Simulation summary

PBEsol+DMFT at 600 K gives FeVO3 in R32 (double counting: following, kelvin: 600) a relative spectral weight of the magnetic ions at the poorer edge of that gap of 0.0 %.

r2SCAN gives cubic CuNiCr4S8 in F-43m an average volume per atom of 17 Å³/atom.

r2SCAN+rVV10 gives orthorhombic K2AgVS4 in Fddd a formation energy of -1.1 eV/atom.

PBEsol+DMFT at 600 K with a fixed double counting, paramagnetic predicts that KCaCo2N2 in P-4m2 (double counting: fixed, kelvin: 600) has an energy gap from paramagnetic DMFT of 0.0 eV, a largest screened local moment along one axis from paramagnetic DMFT of 1.6 Bohr magnetons and a largest instantaneous local magnetic moment along one axis from DMFT of 1.87 Bohr magnetons.

r2SCAN predicts that tetragonal Lu2ScAu2 in P4/mbm has a maximum local moment m_max of 0.35 Bohr magnetons, a saturation magnetisation μ_0M_s of 0.11 T, a magnitude of the spin polarisation of the Fermi-level density of states of 16 % and an energy of the lowest non-ferromagnetic order relative to the ferromagnetic state of 6 meV per magnetic atom.

r2SCAN+U gives BaFe3Ti4O12 in Im-3 a net magnetic moment μ of 0.0 μB/atom.

r2SCAN predicts that tetragonal Li2Cu2O3 in P4/mmm has a net magnetic moment μ of 0.0 μB/atom.

r2SCAN gives Na3AuO2 in Fmmm a r2SCAN high-frequency relative permittivity of 3.35.